First-principles data

- CdBr$_{2}$ [Pa$\bar{3}$, No. 205]: HSE06 hybrid DFT calculated E$_{gap}$ 2.28 eV; vs experiment: CdBr2 (R-3m): band gap 4.5 eV
- Ti$_{11}$SrO$_{20}$ [P$\bar{1}$, No. 2]: r2SCAN+U calculated E$_{gap}$ 0.58 eV